{"compound": "low-density a-InGaZnO4 model with ρ = 4.75 g·cm⁻³", "system": "13 O atoms (those within 4 Å of the defect) at an O vacancy holding one H (charge +1; as H on metal; the missing O was bonded to 2 In and 1 Ga; nearest metals Ga at 1.8 Å, In at 2.3 Å, In at 2.4 Å, Ga at 3.3 Å and Zn at 3.4 Å)", "method": "r²SCAN", "remark": "not checked against measurements; a learned potential made the glass; without the cell's charged background, about 0.2 eV higher per unit of positive charge", "mean initial-state chemical shift in O 1s binding energy with respect to the same sites in the defect-free host [eV]": 0.25}